Pd2AuSe3 (P-3m1) by TASK => DOS near EF (about ±0.4 eV) 0.309 states/eV per atom